DFT results

[B3LYP-D4/C-PCM with no outer waters] [Ce(C2H3O2)2(H2O)6]²⁺ dissolved in water, bicapped square antiprismatic, singlet, ligand bound by 4 carboxyl O; ligand, in any protonation state: acetate: length of the shortest bond between Ce and a carboxyl O of the ligand = 2.418 angstrom, longest Ce–O coordination bond length to a carboxyl donor atom = 2.457 angstrom, shortest bond distance between cerium and an aqua ligand = 2.489 angstrom, d_max(Ce–OH2) = 2.553 angstrom